## In2AlAs3 (space group C2221, #20)
optB86b-vdW results
remark: doubtful: it includes the strain energy of another functional's geometry
E_f: -0.28 eV atom⁻¹